Computed values

Hf$_2$BeB$_3$ (hafnium beryllium boride) (Fmmm, #69) was studied in r²SCAN, where its bulk modulus K equals 220 GPa.